DFT results

| formula | symmetry | case | theory | closest palladium–nitrogen distance, charge state +2 [angstrom] | Pd displacement from the ideal lattice site, charge state +2 [angstrom] | closest palladium–nitrogen distance, charge state +1 [angstrom] | Pd displacement from the ideal lattice site, charge state +1 [angstrom] | closest palladium–nitrogen distance, charge state 0 [angstrom] | Pd displacement from the ideal lattice site, charge state 0 [angstrom] |
|---|---|---|---|---|---|---|---|---|---|
| ordered Ga₀.₁₂₅Al₀.₈₇₅N | Cm | substitutional Pd on the Al site, an ordered alloy, on the 2a site with 4 N neighbours at a mean 1.90 Å | r2SCAN | 2.00 | 0.07 | 2.02 | 0.05 | 2.10 | 0.02 |